Simulation summary

When crystalline TiWN2 in contact with a-ZrO2, with 2 O/nm² at the interface is calculated with r2SCAN (remark: a learned potential made the glass; this method failed its lab check), the WF_eff is 4.184 eV.

We ran r2SCAN+rVV10 on tetragonal Zr3Te (110) on tetragonal SnO (001) and found that its shortest interatomic distance across the interface is 1.96 Å and its interface dipole is -0.67 eV.

When GaSe (0001) (P6_3/mmc) on orthorhombic Ta3N5 (001) is calculated with r2SCAN+rVV10, the work per unit area to separate the interface into two free surfaces is 0.42 J/m2, the shortest interatomic distance across the interface is 2.98 Å and the interface dipole is -0.49 eV.

We ran r2SCAN+rVV10 on hexagonal Sr3GaN3 (0001) on rhombohedral Cs2O (0001) and found that its work per unit area to separate the interface into two free surfaces is 0.25 J/m2, its shortest interatomic distance across the interface is 3.66 Å and its interface dipole is 0.59 eV.

When largely disordered Tl3Nb in contact with a-Al2O3 is calculated with r2SCAN with HSE06 band edges (remark: a learned potential made the glass; doubtful), the hole injection barrier is 4.415 eV.

We ran HSE06+SOC on the interface of AlGaN (43.75% Al) with In0.0625Al0.75Ga0.1875N, coherently strained to (0001)-oriented GaN (remark: this method failed a lab check: barrier for holes) and found that its valence band offset of Al0.4375Ga0.5625N with respect to In0.0625Al0.75Ga0.1875N is 0.156 eV.

When the interface of β-AlGaO3 with β-(Al0.375Ga0.625)2O3, coherently strained to (001)-oriented β-Ga2O3 is calculated with a dielectric-dependent hybrid+SOC, the conduction band offset of β-(Al0.375Ga0.625)2O3 with respect to β-AlGaO3 is -0.261 eV, the calculated energy gap of β-AlGaO3 is 6.044 eV and the calculated energy gap of β-(Al0.375Ga0.625)2O3 is 5.714 eV.

When crystalline Ni3Al in contact with a-Al2O3 is calculated with r2SCAN (remark: a learned potential made the glass; this method failed its lab check), the WF_eff is 4.640 eV.

When MoN (0001) covered by Pt (111) is calculated with r2SCAN+rVV10, the metal–substrate distance is 1.45 Å.

When hexagonal Cd (0001) on hexagonal Ba4Ta2O9 (0001) is calculated with r2SCAN+rVV10, the shortest interatomic distance across the interface is 2.26 Å and the interface dipole is 3.09 eV.

We ran r2SCAN on the interface between MoP and c-BN (001) and found that its interfacial energy is 5.08 J/m2.

When Pm-3m HoMg(110) on F-43m AlSb(110) is calculated with r2SCAN+rVV10 (remark: this method failed a lab check: work of separation), the work per unit area to separate the interface into two free surfaces is 1.72 J/m2.

We ran r2SCAN on the interface of Ge on Si0.25Ge0.75(001) (remark: the alloy is an ordered stand-in) and found that its valence band offset of Ge with respect to Si0.25Ge0.75 is 0.20 eV and its conduction band offset of Ge with respect to Si0.25Ge0.75 is 0.07 eV.

When I222 Ag2BaSnS4(001) on P21/c La2SiO5(100) is calculated with r2SCAN+rVV10 with HSE06 band edges, the valence band offset of Ag2BaSnS4 with respect to La2SiO5 is 2.08 eV and the conduction band offset of Ag2BaSnS4 with respect to La2SiO5 is -2.85 eV.

We ran r2SCAN+rVV10 on YB-terminated YB2 (11−21) covered by Tl (0001) and found that its metal–substrate distance is 2.10 Å.

We ran r2SCAN+rVV10 on TiN(001) on Al2O3(100) (β-gallia structure) (remark: this method failed a lab check: a work of adhesion's change between two substrates) and found that its reversible work per unit area to separate the interface into two free surfaces is 0.50 J/m2, its interfacial work of adhesion (bounded above by 2γ of the metal) is 0.50 J/m2 and its wetting angle is 136 degrees.

We ran r2SCAN with HSE06 band edges on the interface between La2Sn5 and BAs (001) (remark: this method failed its lab check) and found that its electron injection barrier is 1.16 eV and its hole injection barrier is 0.60 eV.

When the interface between ZrNi3 and Si (111) is calculated with r2SCAN with HSE06 band edges (remark: this method failed its lab check), the electron injection barrier is 0.45 eV and the hole injection barrier is 0.67 eV.

When largely disordered AlPd on amorphous HfO2 with 7 O/nm² between them is calculated with r2SCAN with HSE06 band edges (remark: a learned potential made the glass; doubtful), the hole injection barrier is 3.803 eV.

We ran r2SCAN+rVV10 on Fm-3m Cu(110) on R-3c AlF3(01-12) and found that its shortest interatomic distance across the interface is 2.04 Å and its interface dipole is -0.24 eV.

We ran a dielectric-dependent hybrid+SOC on the interface of KNbO3 with SrHfO3, coherently strained to (001)-oriented KNbO3 (remark: this method failed a lab check: barrier for electrons) and found that its conduction band offset of SrHfO3 with respect to KNbO3 is 3.054 eV.

When Ti3Mn in contact with a-HfO2 is calculated with r2SCAN with HSE06 band edges (remark: a learned potential made the glass; doubtful), the hole injection barrier is 4.271 eV.

When Cd3Pb in contact with a-Al2O3 is calculated with r2SCAN with HSE06 band edges (remark: a learned potential made the glass; doubtful), the hole injection barrier is 4.431 eV.

When crystalline CuV in contact with a-Al2O3, with 7 O/nm² at the interface is calculated with r2SCAN (remark: a learned potential made the glass), the electrode work function (WF) after interface cleavage is 4.462 eV and the work of separation W_sep without relaxation is 1.582 J/m2.